8-cation-layer brookite TiO2(100) slab in vacuum, indexed on a 9.2 × 5.4 × 5.1 Å cell, bare / one-shot HSE06 on r2SCAN+rVV10 orbitals and geometries (remark: not checked against measurements; the k-mesh can miss a band edge) / IP (average of both sides): 8.75 eV
polar orthorhombic (Pca21) Hf0.5Zr0.5O2 with Gd on 6.25% of the cation sites and compensating vacancies on 1.56% of the O sites, clamped to the polar phase's (001) plane at +1% biaxial strain, in its own lowest orientation, one quasi-random Hf15Zr15Gd2O63 cell / HSE06 on r2SCAN+rVV10 geometries (remark: not checked against measurements; 4f levels left out) / HOMO energy relative to the polar Pca2_1 film, anion-aligned: -0.01 eV / conduction-band-minimum shift from the polar Pca21 film's value, anion-aligned: 0.02 eV
tetragonal Mo2N in I41/amd, no. 141 / RPBE on rescaled r2SCAN geometries / bulk density of states at the Fermi energy: 0.756 states/(eV atom)
Ag adatom on free-standing monolayer h-BN / r2SCAN+rVV10+SOC (remark: the conduction band edge is a weakly bound state; such values missed their lab check) / (+1/0) donor level below the conduction band: 4.70 eV / (0/-1) acceptor level below the conduction band: 1.04 eV
excess chlorine atom in a-Ru50Ta50, in one cell, at the highest saddle of the easiest endless path, with nearby atoms Ru 2.24, Ta 2.32, Ta 2.36, Ta 2.37, Ru 2.68, Ta 2.92 Å away, without zero-point energy / RPBE on rescaled r2SCAN geometries (remark: not checked against measurements; an unconverged hop may be higher; for H in metallic glasses such barriers are mostly above the measured ones; a learned potential made the glass) / activation energy Qp for permeation from gaseous Cl2 on a per-atom basis: 3.12 eV
aqueous cleavage of the Si-O bond of Si(CH2NH2)(OH)2-OSiH3 (a cluster model of a low-k film or a silane's monolayer) by water (helped by H3PO4), 3 further explicit waters, etchant at 1 mol/L, associative path / PBE0-D3(BJ)/SMD//B3LYP-D4 (remark: this method missed its lab check) / ΔGRC relative to isolated reactants (T = 25 °C): -59.4 kJ/mol / relative Gibbs energy of TS1 (Si-O formation, 25 °C, separated reactants taken as zero): -14.4 kJ/mol / ΔG(INT1, adduct) at 25 °C relative to separated reactants: -16.9 kJ/mol / ΔG(separated reactants → TS2) at 25 °C (H transfer): -5.1 kJ/mol / G(INT2, adduct) − G(separated reactants) at 25 °C: -7.2 kJ/mol / free energy of the third transition state (Si-O bond breaking with hydrogen transfer) with respect to the isolated reactants at 25 °C: -2.1 kJ/mol
free-standing (100) slab of monoclinic (P21/c) HfO2 with 6 cation layers, with 1 NH3 taken up on each face per 27 Å² cell / r2SCAN+rVV10 (remark: not checked against measurements) / average bond length d_avg in cation layer 1 from the surface (mean of both sides of the slab): 2.104 angstrom / average bond length d_avg in cation layer 2 from the surface (mean of both sides of the slab): 2.122 angstrom / average bond length d_avg in cation layer 3 from the surface (mean of both sides of the slab): 2.125 angstrom
gas-phase ligand exchange Ir(MeCp)(cod) + Al(CH3)3 → Ir(CH3)(cod) + Al(MeCp)(CH3)2, cod: 1,5-cyclooctadiene / transition-state theory with Eckart tunneling on r2SCAN-D4//ωB97X-D3(BJ) (remark: not checked against measurements; in ωB97M-V at 300 °C it's limited by the products' separation, so only an upper bound; part of the path wasn't followed, so the barrier may be higher) / log10 of the high-pressure-limit rate constant (cm³ molecule⁻¹ s⁻¹) at 100 °C: -30.9 / log10 of the high-pressure-limit rate constant (cm³ molecule⁻¹ s⁻¹) at 200 °C: -26.1 / log10 of the high-pressure-limit rate constant (cm³ molecule⁻¹ s⁻¹) at 300 °C: -22.9 / log10 of the high-pressure-limit rate constant (cm³ molecule⁻¹ s⁻¹) at 400 °C: -20.7
zinc-blende BP, Al at the B position (AlB), neutral, 1e20 defects/cm³, 300 K, relaxation-time approximation / r2SCAN + T-matrix and Boltzmann transport (remark: this method missed its lab check) / frequency up to which the spectral thermal conductivity integrates to 50% of κ_lat: 3.6 THz / cutoff phonon mean free path for 50% accumulation of κ_lat: 790 nm
In-Ga-Zn oxide (amorphous, 5:1:6 metal atomic ratio), Zn atom (bonded to 4 O; 3.50 Å from the defect) at an O vacancy holding one H (charge +1; as H on metal; the missing O was bonded to 1 In, 1 Ga and 2 Zn; nearest metals Zn at 1.9 Å, In at 2.0 Å, Ga at 2.9 Å, Zn at 3.5 Å and Zn at 3.6 Å) / r²SCAN (remark: not checked against measurements; a learned potential made the glass; includes a lasting rearrangement of the glass; without the cell's charged background, about 0.2 eV higher per unit of positive charge; with the core hole its sign may differ) / initial-state Zn 1s core-level shift (CLS) from the mean Zn binding energy in the defect-free film: -0.36 eV / initial-state zinc 1s core-electron binding energy minus that of the same atom without the defect: -0.35 eV
gaseous As(SiMe3)Cl2, name: dichloro(trimethylsilyl)arsine / ωB97X-D3(BJ) / As–Si separation: 2.378 angstrom / center-to-ligand As-Cl separation: 2.186 angstrom / Cl-As-Cl bond angle: 100 deg / Cl–As–Si interatomic angle: 94 deg
InGaZnO4 in a low-density amorphous state at 5.53 g/cm³, 24 Zn atoms, defect-free, quenched sample 7 / r2SCAN with semicore states (remark: such values missed their lab check; a learned potential made the glass) / mean absolute ⁶⁷Zn NQCC (C_Q) over all Zn nuclei: 22.9 MHz / mean absolute ⁶⁷Zn C_Q of the 21 ZnO4 sites: 22.9 MHz / mean absolute ⁶⁷Zn C_Q of the 3 ZnO5 sites: 23.3 MHz
diamond-cubic Ge, Bi–vacancy pair (BiGe–VGe), net spin 2 μB at charge -1 and 1 μB at charge -2 / DD-r2SCAN (remark: the spin is unsure; depends on the cell's size) / configuration-coordinate difference ΔQ between the q = -1 and q = -2 equilibrium geometries: 1.26 amu^½ Å / largest shift in atomic position between the relaxed -1 and -2 charge states: 0.07 angstrom
CH2 adsorbed on single-layer MoS2 without a substrate, coverage 0.72 per nm², intact / RPBE-D3//r2SCAN+rVV10 (remark: not checked against measurements) / binding energy to the surface (negative if bound): -1.92 eV
α-cristobalite SiO2(101) surface with a single-silanol density of 4.9 nm⁻², reaction O-W(NtBu)2(NMe2)* + H2O → O-W(NtBu)2(OH)* + HNMe2 (co-reactant's ligand exchange; following O-H* + W(NtBu)2(NMe2)2 → O-W(NtBu)2(NMe2)* + HNMe2; the grafted W is bonded to one O of the surface), 1.63 nm² cell / RPBE//r2SCAN+rVV10 (remark: r2SCAN+rVV10 missed its lab check on barriers) / transition-state energy relative to the adsorbed state: 0.86 eV / transition-state energy relative to the separated reactants: 0.57 eV / reverse barrier from the adsorbed products: 0.68 eV / effective energy barrier including the desorption step (largest climb from any state to any later state): 0.86 eV
bare Ru(0001), Si atom (in Cl2Si; bonded to 2 Cl, and to 3 Ru of the surface) of reacted Si2Cl6 (split into ClSi (on Ru), 3 × Cl (on Ru) and Cl2Si (on Ru)), coverage 0.99 per nm² / r2SCAN+rVV10 (remark: other products may be lower) / shortest Si–Cl bond length: 2.06 angstrom / longest Si-Cl bond distance: 2.18 angstrom / min. Si-Ru bond length (to surface): 2.28 angstrom / d_max(Si–Ru) to the surface: 2.85 angstrom / height above the topmost non-hydrogen atom of the adsorbate-free surface: 2.0 angstrom
gas-phase dissociative electron attachment e⁻ + SnCl2(NEt2) → SnCl2⁻ + NEt2 / ωB97M-V//ωB97X-D3(BJ) (remark: not checked against measurements) / thermodynamic energy threshold E_thr at 0 K: -0.55 eV
rutile TiO2 with 2 Hf for Ti in 8 formula units, one quasi-random cell, stress-free, space group P1, the ideal rutile cell's axes a ≤ b / r2SCAN+rVV10 (remark: not checked against measurements) / length of lattice vector a: 4.653 angstrom / unit cell parameter b: 4.656 angstrom / c-axis length: 3.019 angstrom / formula unit volume Vfu: 32.69 Å3 / largest departure of a unit-cell angle from 90°: 0.2 deg
O-substituted ZrSi2(021) (Si-terminated, one Si → O, site depth 5.3 Å), axes c < a < b, O relaxes off the site / r2SCAN+rVV10 on rescaled rev-vdW-DF2 geometries (remark: the same calculation in rev-vdW-DF2 missed its lab check on pure metals) / reaction energy for substituting O for Si, consuming H2O(g) and releasing H2(g) and Si(s): 1.89 eV
diamond cubic Si, substitutional Au (AuSi), charge 0, spin 1/2, about C1 symmetry, nucleus: Si with 4 Si at 2.35 to 2.36 Å, 5.96 Å from the atom with the most spin / PBEsol on HSE06 geometries (remark: not the lowest state that a search found; the ground state is unsure) / spin density integrated over the atom's Voronoi cell: 0.025 electrons
self-standing CeO2(110) film of 8 cationic layers derived from the bulk Fm-3m fluorite structure, with 1 NH3 taken up on each face per 42 Å² cell / r2SCAN+rVV10 (remark: not checked against measurements) / tensile surface stress along the 5.43 Å in-plane lattice vector (compression negative): -0.31 N/m / tension-positive surface stress at right angles to the cell's 5.43 Å side: 3.10 N/m / surface shear stress magnitude along the 5.43 Å cell vector: 0.01 N/m
La-substituted wurtzite GaN (16.7% cation-site substitution), (0001) film at +3% biaxial strain, one quasi-random Ga40La8N48 cell, uniform polarization reversal through the layered hexagonal structure / r²SCAN (remark: the same calculation in r2SCAN+rVV10 missed its lab check; real films switch at far lower fields) / ideal coercive field from the steepest point of the switching energy profile, forward: 31.6 MV/cm / intrinsic switching field from the maximum slope of the energy path, backward: 31.6 MV/cm
Ag adatom on freestanding pristine h-BN monolayer, biaxially stretched by 4%, where it lands, in a periodic sheet of 72 atoms / HSE06+rVV10 on r2SCAN+rVV10 geometries / E_HOMO vs. vacuum level on the side with the atom: -4.52 eV / LUMO energy relative to the vacuum level on the atom's side: -2.99 eV
sapphire (Al2O3), Ce at the Al position (CeAl), charge +1, no free-carrier scattering, 1e20 defects/cm³, averaged over directions / PBEsol (partly with r2SCAN force constants) + T-matrix and Boltzmann transport (remark: the same calculation in r2SCAN missed its lab check on dopants that give free carriers; the defect's scattering is probably a little low; may not be converged in the phonon mesh) / phonon thermal conductivity at 300 K with defect-induced force-constant changes but no mass difference: 28.3 W m⁻¹ K⁻¹
gas-phase dissociation SnEt2Cl → SnEt2 + Cl / B2GP-PLYP-D3(BJ)//ωB97X-D3(BJ) (remark: not checked against measurements) / bond strength (BDE, 0 K): 3.03 eV
wurtzite ZnO in P63mc, interstitial Pd / r2SCAN with HSE06 band edges (remark: a lower state may be missing) / ZPL energy for electron capture by the +2 charge state: 1.60 eV / relaxation energy for electron capture in charge state +2: 1.38 eV / average phonon energy ⟨ħω⟩ for electron trapping at a defect of charge +2: 28 meV / classical electron capture barrier for charge state +2: 0.01 eV
cubic BAs, O at the As position (OAs), charge +1, O relaxed off the site, no free-carrier scattering, 1e20 defects/cm³ / HSE06 (partly with r2SCAN force constants) + T-matrix and Boltzmann transport (remark: the same calculation in r2SCAN missed its lab check on dopants that give free carriers; from a small supercell, whose images affect the defect strongly) / avg. phonon-defect scattering rate (ΔIFC only, f = 1.5 THz): 1.3 ns⁻¹ / avg. phonon-defect scattering rate (ΔIFC only, f = 2 THz): 5.3 ns⁻¹ / avg. phonon-defect scattering rate (ΔIFC only, f = 3 THz): 140 ns⁻¹ / avg. phonon-defect scattering rate (ΔIFC only, f = 4 THz): 120 ns⁻¹ / avg. phonon-defect scattering rate (ΔIFC only, f = 6 THz): 85 ns⁻¹ / avg. phonon-defect scattering rate (ΔIFC only, f = 8 THz): 88 ns⁻¹
Ce-doped tetragonal HfO2 (P42/nmc) with 6.25% of the cation sites substituted, clamped to the polar phase's (111) plane at -1% biaxial strain, in its own lowest orientation, one quasi-random Hf30Ce2O64 cell / r2SCAN+rVV10 (remark: not checked against measurements; the tetragonal cell is distorted, and is tetragonal only on average) / computed energy gap (counting any defect levels): 2.7 eV
gas-phase reaction Ta(NtBu)(NEtMe)3 → Ta(NtBu)H(NEtMe)2 + MeN=CHMe / ωB97M-V//PBE0-D3(BJ) (remark: not checked against measurements) / ΔH_298K for the reaction: 163.1 kJ/mol / reaction Gibbs free energy at 298 K and 1 bar: 106 kJ/mol / reaction Gibbs free energy at 500 K and 1 bar: 64 kJ/mol / reaction Gibbs free energy at 700 K and 1 bar: 22 kJ/mol
gas-phase dissociative ionization e⁻ + SnH2(vinyl) → SnH2 + C2H3⁺ + 2 e⁻ / ωB97M-V//ωB97X-D3(BJ) (remark: not checked against measurements) / thermodynamic energy threshold E_thr at 0 K: 10.52 eV
clean Mo(110), C atom (bonded to 2 H, N and C) of intact adsorbed BuNH2, coverage 0.89 per nm² / RPBE ΔSCF on r2SCAN+rVV10 geometries (remark: not checked against measurements) / core-level C 1s binding-energy shift (relative to C bonded to 2 H, N and C in gaseous BuNH2, after adding the adsorbate-free surface's work function): -0.72 eV
In-Ga-Zn oxide (amorphous, 5:1:3 metal atomic ratio), O atom (bonded to 2 In and 1 Zn; 3.02 Å from the defect) at an O vacancy holding two H (charge 0; as two H on metals; the missing O was bonded to 3 In and 1 Zn; nearest metals In at 1.9 Å, In at 2.5 Å, In at 2.5 Å, Zn at 2.6 Å and In at 3.6 Å) / r²SCAN (remark: not checked against measurements; a learned potential made the glass; with the core hole its sign may differ) / initial-state O 1s core-level shift (CLS) from the mean O binding energy in the defect-free film: -0.07 eV / initial-state oxygen 1s core-electron binding energy minus that of the same atom without the defect: 0.15 eV